Simulation summary

Formula, Symmetry, System, Method, Density of states within about 0.2 eV of the Fermi energy [states/eV per atom]
BaPb3 (0001), R-3m, 5.7 Å film, DFT-r2SCAN, 0.490